First-principles data

We ran r²SCAN on Br hopping between interstitial positions in rutile GeO2 in P4_2/mnm, no. 136 (path: the lowest for long-range travel, charge -1) (remark: a rival form or path lies close; not checked against measurements) and found that its migration volume (positive if pressure raises the barrier) is 0.8 Å³, its dE_m/dε for in-plane biaxial strain, (001) plane (ε > 0 in tension) is -144 meV/%, its lowest (signed) strain coefficient of the migration energy among orientations, under uniaxial tension along [100] is -48 meV/% and its (∂E_m/∂ε)_max over orientations, uniaxial stress along [100], tension positive is -29 meV/%.